DFT results

HSE06 hybrid DFT run on tetragonal LiLa2AuO2Se2 (#115) finished: computed band-gap energy = 2.17 eV
GW (G0W0@r²SCAN) run on monoclinic Sb4O2S2TeSe (#8), +2% uniaxial strain along [010], other dimensions held finished: computed band-gap energy = 1.45 eV